DFT-PBEsol gives the (110) surface of WNi [P4/mmm] (11.3 Å film) a density of states within about 0.2 eV of the Fermi level of 0.918 states/eV per atom.